First-principles data

hcp Ru (11-21)[1-100] symmetric tilt grain boundary containing P, replacing ruthenium 3.2 Å from the grain-boundary plane, one solute atom for every 0.84 nm² | r2SCAN meta-GGA (remark: this method missed its lab check) | energy of the segregated solute minus that of the solute on a substitutional site in bulk Ru: -0.11 eV